DFT results

crystal & space group & case & theory & remark & result \\
\hline
hexagonal Ti (titanium) & No. 194 & Be substituting for Ti at the unstable stacking fault for 1/3[-12-10] slip on (10-10) & RPBE on r²SCAN geometries & not checked against measurements & segregation energy at the site closest to the fault plane (negative = bound) 0.372 eV; minimum segregation energy among sites near the fault, negative if attractive -0.181 eV \\
Pt in place of one Al atom 2.9 Å below the Al-terminated NiAl(100) surface & - & - & RPBE on rescaled rev-vdW-DF2 geometries & the same calculation in rev-vdW-DF2 missed its lab check on pure metals & seg. energy (ref. like site at depth 5.7 Å, negative favors this site) -0.60 eV \\